DFT results

Q: What does rev-vdW-DF2 give for an ordered monolayer of the carboxylic acid C3H6O2 (R-COOH → RCOO* + H*, R = ethyl, H* on a surface anion) on clean rutile TiO2(110) (remark: this kind of calculation missed its lab check; sensitive to the slab's thickness; at one density or more, not every molecule is bonded to the surface; at one density or more, protons moved, so the layer isn't quite the equation's product)?
A: The packing density with the lowest energy per molecule (out of 2.61, 3.49 and 5.23) is 2.61 molecules/nm².